Task: estimate the TPSS result for a neutral B interstitial in RuCuAl4 (P4/mmm) (24-atom cell, from the pure elements) (remark: doubtful: it includes the strain energy of another functional's geometry).
Answer: E_f 0.09 eV

Q: What does PET-OMat-S (machine-learned potential) give for a neutral vacant Si site (site 5 of 6) in SnSi11 (P-4m2) (tin-rich, 24 atoms/cell)?
A: The E_f is 3.24 eV.